## baddeleyite-type HfO2, vacancy–niobium defect pair (V_{O}–Nb_{Hf}), at the O site with 3 Hf neighbors (average distance 2.08 Å), spin moment 0 μB in the +3 charge state and 1 μB in the +2 charge state
DD-r²SCAN results
remark: the pair isn't bound at some charges; such values missed their lab check
vertical emission energy if radiative (electron capture at charge +3): 1.98 eV
vertical photoionization energy (electron release from charge +2): 4.27 eV